Calculations on V_O with added N near the a-SiO₂/a-InGaZnO₄ interface (6.3 Å into the a-InGaZnO₄ from interface 2) with TASK (remark: one site in one model; includes a wider rearrangement of the stack; the same calculation in HSE06 missed its lab check) yield a +2/-1 CTL referenced to the VBM of amorphous InGaZnO₄ of 1.34 eV. With r²SCAN, we obtain for a near-interface O vacancy with 2 N substituted for 2 O beside it, for amorphous Al₂O₃ on amorphous InGaZnO₄ (2.4 Å into the a-InGaZnO₄ from interface 1) (remark: one site in one model; the glass itself may hold the carrier; involves a charge at which two N have bonded as N2 or its anion; a nearby site is lower; a lower state of another sort isn't counted; the defect moves or rebonds away from this site; includes a wider rearrangement of the stack; the same calculation in HSE06 missed its lab check) a +5/+4 CTL referenced to the VBM of amorphous InGaZnO₄ of 1.18 eV.